| formula | symmetry | case | method | calculated minimum direct energy gap [eV] |
|---|---|---|---|---|
| AuNSr$_2$(11$\bar{2}$0) | R$\bar{3}$m | 3.8 Å film | DFT-HSE06 | 1.416 |